{"formula": "CoRuSi3V", "sg": "#160", "case": "ε_biax = +2% in the (0001) plane, all other strains zero", "xc": "N12", "D(E) averaged from about 0.2 eV below to about 0.2 eV above EF [states/eV per atom]": 0.881, "strain energy [meV atom⁻¹]": 13.90, "average in-plane normal stress (+ tensile, − compressive) [GPa]": 7.604}